compound	system	theory	remark	common logarithm of the fraction of sites occupied by the intact molecule at equilibrium at 250 °C, disregarding reactions
amorphous SiO2 with 4.1 OH per nm²	NH3 adsorbed on a full inhibitor layer of acetic acid (bound by AcOH + OH* → C2H3O2* + H2O; 3.4 per nm²), 1.45 nm² cell, gas at 10 Pa	transition-state theory on HSE06-D3(BJ)//r²SCAN+rVV10	r2SCAN+rVV10 missed its lab check on layers' densities and losses; one patch of a glass that a learned potential made; the slab has a lower form	-7.1